monoclinic hafnium oxide, O-site F paired with a vacancy on the O sublattice, charge 0, spin 1/2, on the O site with 4 Hf at a mean 2.20 Å and the O site with 3 Hf at a mean 2.08 Å, about C1 symmetry, nucleus: Hf with 6 O at 2.08 to 2.23 Å, 3.28 Å from the atom with the most spin by r2SCAN on HSE06 geometries (remark: hardly checked against measurements for such a metal; the orbital term is left out, and may be large; the isotropic part lacks core polarization) → ¹⁷⁷Hf isotropic hyperfine parameter a_iso -27.9 MHz, dipolar ¹⁷⁷Hf hyperfine coupling constant T (A∥ = a_iso + 2T) 6.08 MHz